Computed values

compound & case & theory & remark & result \\
\hline
pristine NiSi(010) in the Pnma setting with b as the smallest lattice parameter & Cl atom (in CH3Cl2Si; bonded to Si) of reacted SiMeCl3 (split into CH3Cl2Si (on Ni and Si) and Cl (on Si)), θ = 0.89 nm⁻² & RPBE ΔSCF on r2SCAN+rVV10 geometries & not checked against measurements; the thin slab distorts; the surface is metastable, as it has a lower form; other products may be lower & core-level Cl 2p3/2 binding-energy shift (relative to Cl bonded to Si in gaseous SiMeCl3, after adding the adsorbate-free surface's work function) -2.16 eV \\
InGaZnO₄ (amorphous, quench rate = 3 K/ps) & O atom (bonded to 1 In, 1 Ga and 1 Zn; 2.81 Å from the defect) at interstitial H (charge +1; as a hydroxyl; nearest metals Zn at 2.3 Å, Ga at 2.4 Å, Zn at 2.4 Å, In at 2.6 Å and Zn at 2.7 Å) & LAK on r2SCAN geometries & such values missed their lab check; a learned potential made the glass & electric quadrupole coupling constant C_Q of the O-17 nucleus 3.77 MHz \\
non-crystalline In-Zn oxide of metal composition In:Zn = 1:5 & Zn atom (neighbours O at 1.91, 1.95 and 2.02 Å; nearest metal Zn at 2.66 Å; 2.32 Å from the defect) at an O vacancy (charge +1; the missing O was bonded to 1 In and 3 Zn; nearest metals Zn at 1.3 Å, Zn at 1.7 Å, Zn at 2.3 Å, In at 2.6 Å and Zn at 3.3 Å) & HSE06 on r2SCAN geometries & a learned potential made the glass; it may ionize in a larger cell; this form is never the stable one in HSE06 & s-orbital spin population in the atom's PAW sphere 0.003 electrons; np↑ − np↓ within the atomic PAW sphere 0.001 electrons; spin-up minus spin-down d occupation in the atom's PAW sphere 0.005 electrons \\
amorphous SiO₂ with 4.1 OH/nm² & band of the Si-O stretch of OH bonded to Hf and Si (mixed with the motion of the slab's own bonds; one mode per cell) at the reacting site before the step O-H* + (O)2HfCl2* → (O)3HfCl* + HCl (earlier: HfCl4 binds at O-H and loses Cl as HCl, then the grafted group loses Cl as HCl to another O-H), in-plane cell area of 1.5 nm² & r2SCAN+rVV10 & not checked against measurements; one small patch, and a learned potential made the glass & per-cell infrared absorption intensity for light polarized normal to the surface 41 km/mol \\
cerium-doped HfO₂ in the polar Pca2_1 phase, Ce on 6.25% of cation sites & (001)-oriented film at +2% epitaxial strain, biaxial, one Hf₃₀Ce₂O₆₄ special quasirandom structure, uniform switching through the t-phase & r2SCAN meta-GGA & not checked against measurements; the tetragonal structure is no minimum here, so the path may pass by others & ΔE between final and initial polarization states, E_final − E_initial, with dopants kept on their original sites 3.3 meV per formula unit; half of the polarisation reversal 2P_s along the c-axis 41.4 μC/cm² \\
detachment of acac from BH in BHOC(CH₃)(CHC(CH₃)(O))* on Ir(111), with both fragments remaining adsorbed & acac: acetylacetonate & RPBE//rev-vdW-DF2 & - & activation energy from the adsorbed reactant 0.65 eV \\
bare Mo(110) & reaction Ru(EtCp)2 → C14H17Ru* + H* (by C-H scission; Ru(EtCp)2 = bis(ethylcyclopentadienyl)ruthenium) at a full inhibitor layer of aniline (bound by aniline → C6H6N* + ½ H2; 2.6 per nm²), 1.54 nm² cell & rev-vdW-DF2//r2SCAN+rVV10 & not checked against measurements; an unconfirmed saddle & transition-state level, with the zero of energy at the separated reactants 1.91 eV; activation energy Ea referenced to the adsorbed state 2.60 eV; shift of the transition-state energy by the inhibitor, inhibited less uninhibited surface, each at its best site 4.61 eV \\
surface reaction AlH₃Cl(ads) + NiCl(ads) → AlH₂Cl(ads) + NiHCl(ads) on Al/Ni-terminated NiAl(110) & - & optB88-vdW//rev-vdW-DF2 & the same calculation in rev-vdW-DF2 missed its lab check & ΔE‡ from the separately adsorbed reactants 0.38 eV \\
gas-phase Rh(CH₂CHCH₂)(CO)₂ + SiH₂Cl₂ → Rh(CH₂CHCH₂)(SiH₂Cl)Cl(CO)₂ oxidative addition transition state & singlet reaction channel & ωB97X-D3(BJ) & - & imaginary-mode wavenumber (magnitude) 130 cm^-1; Hirshfeld partial charge summed over the first reactant's atoms 0.21 e \\
AlCl3 adsorbed on fluorinated bixbyite In2O3(111), with 3.4 bridging F per nm² & coverage 0.56 per nm², intact & r2SCAN+rVV10 in VASP & not checked against measurements; counts from the monomer, though the vapour can be largely dimers; a bond of the surface opens & adsorption energy, defined as E(adsorbate/surface) − E(surface) − E(free adsorbate) -2.86 eV \\
wurtzite GaN alloyed with Be and Hf at 12.5% and 12.5% of the cation sites, respectively & cell and ions relaxed to zero stress, one Ga₃₆Be₆Hf₆N₄₈ SQS cell, single ferroelectric domain & DFT (PBEsol) & not checked against measurements & elastic constant C11 305 GPa; elastic constant C12 130 GPa; elastic constant C13 116 GPa; elastic constant C33 274 GPa; elastic constant C44 83 GPa \\
the first intermediate in the aqueous cleavage of the Si-O bond of Si(OH)3-OCH3 (a cluster model of deposited SiO2) by HF & 3 further explicit waters, etchant at 1 mol/L, associative path; at this point: adduct & B3LYP-D4/C-PCM & - & internuclear distance of the scissile Si–O bond to the leaving group 1.686 Å; interatomic distance between Si and F in the new bond 1.729 Å; ∠(new ligand–central atom–leaving group) 93 degrees \\